First-principles data

At the DFT (PBEsol) level, a substitutional Co impurity at the Hf site in cubic trihafnium tetranitride (1-in-12 replacement) shows a theoretical largest energy gap near the Fermi level of 0.200 eV and a theoretical E_gap (HOMO-LUMO) of 0.000 eV. As measured, undoped Hf3N4 (cubic Th3P4 type, I-43d) has a band gap of 1.8 eV (nearly direct; spectroscopy combined with theory, soft X-ray spectroscopy).

At the optPBE-vdW level, a neutral H interstitial in ordered Sr0.8Ca0.2S (I4/mmm) (30-atom supercell) shows a total spin moment ms of the cell of 1 Bohr magnetons.

According to DFT (PBEsol), Na2O4RbSb(100) (I-42m) (t_film = 5.9 Å) has a VBM depth below vacuum of 6.00 eV.

According to DFT (r2SCAN), the (101) surface of Sc2As (P4/nmm) (13.9 Å film) has a theoretical electronic band gap of 0.00 eV.

According to hybrid DFT (HSE06), Bi substituting for Ge (4-fold site) in Ge3N4 (I41/amd) (1 in 12) has a theoretical E_gap (HOMO-LUMO) of 0.000 eV.

At the RS-DDH level, a neutral In vacancy (site 2 of 2) in RbScIn2Cl6 (R3) (30-atom cell) (remark: doubtful) shows a theoretical largest energy gap near the Fermi level of 2.189 eV.

According to DFT (LDA), MnV4W3(110) (P4/mmm) (t_film = 8.5 Å) has a DOS within ~0.2 eV of EF of 0.895 states/eV per atom.

At the r2SCAN+D3(BJ) level, Ge substituting for As (site 1 of 2) in K2Mo3As3 (P-6m2) (1 in 12) shows a DOS within ~0.4 eV of EF of 0.482 states/eV per atom.

At the vdW-DF2 level, Nb2Ru (P-3m1) (remark: doubtful: it includes the strain energy of another functional's geometry) shows a heat of formation of -0.18 eV atom⁻¹.

At the HISS level, Cu3NiSc4(110) (P4/mmm) (t_film = 6.7 Å) (remark: doubtful: it includes the strain energy of another functional's geometry) shows a specific surface energy of 1.41 J/m².

According to DFT (r2SCAN), CoF3Na(110) (Cmcm) (t_film = 5.7 Å) has a net spin moment of 0.60 μB/atom.

At the DFT (LDA) level, AsO3Sc (R3m) shows a theoretical electronic band gap of 3.60 eV.